DFT results

rutile TiO₂ codoped with 2 Zn_Ti and 4 Sb_Ti per 12 f.u., lowest arrangement found, stress-free, space group Cmmm, the ideal rutile cell's axes a ≤ b by PBEsol on r2SCAN+rVV10 geometries (remark: not checked against measurements) -> ⟨Z*aa⟩ of Zn 2.73 e, ⟨Z*bb⟩ of Zn 2.73 e, mean Z*cc(Zn) 2.55 e, ⟨Z*aa⟩ of O -2.46 e, ⟨Z*bb⟩ of O -2.46 e, mean Z*cc(O) -2.77 e